{"formula": "Σ = 13 (510) boundary in molybdenum with an atom missing from the crowded site", "xc": "r2SCAN (VASP, on a learned potential's structure, cutoff ev: 450, mesh ang: 32, semicore: True)", "ΔE_seg per defect [eV]": -2.96, "grain boundary energy [J m⁻²]": 2.02}
{"formula": "Σ3(112) tungsten grain boundary with carbon segregated to interstitial site 1", "xc": "r2SCAN (our DFT code, on a learned potential's structure, mesh ang: 32)", "ΔE_seg per defect [eV]": -1.72, "grain boundary energy [J m⁻²]": -1.38}
{"formula": "Σ13(320) Cu GB (variant 2) with O_i in cavity 1", "xc": "PET-MAD (a learned potential)", "ΔE_seg per defect [eV]": -0.96, "grain boundary energy [J m⁻²]": 0.52, "grain-boundary free volume [Å]": 0.346}
{"formula": "Co Σ27(115) GB with O segregated to interstitial position 1", "xc": "r2SCAN (VASP, cutoff ev: 450, mesh ang: 32)", "ΔE_seg per defect [eV]": -1.03, "grain boundary energy [J m⁻²]": 0.16}
{"formula": "S-doped Cu Σ9(221) grain boundary (S replacing Cu at the open site)", "xc": "r2SCAN (VASP, on a learned potential's structure, cutoff ev: 450, mesh ang: 32)", "ΔE_seg per defect [eV]": -0.42}
{"formula": "Σ5(310) boundary in Mo with S segregated interstitially at both position 1 and position 3", "xc": "r2SCAN (VASP, on a learned potential's structure, cutoff ev: 450, mesh ang: 32, semicore: True)", "ΔE_seg per defect [eV]": -2.38}
{"formula": "Σ3(112) grain boundary in W with H at interstitial site 3 and substitutional Si at the tight site", "xc": "r2SCAN (our DFT code, on a learned potential's structure, grain ang: 14, mesh ang: 24)", "ΔE_seg per defect [eV]": -0.0400}
{"formula": "Ru (10-13) GB + S interstitial (site #1)", "xc": "PET-MAD (a learned potential, grain ang: 18, relaxed ang: 13)", "ΔE_seg per defect [eV]": -0.28, "grain-boundary free volume [Å]": 0.467}